Within r2SCAN, B_{i} in Ta2AlC (P6_3/mmc) (most stable, B-for-C kick-out, B surrounded by 6 Ta, host C relaxed off lattice sites) is found to have a shortest B-Ta interatomic distance of 2.19 Å and a B–vacancy distance (vacancy on the nearest ideal C site) of 0.03 Å.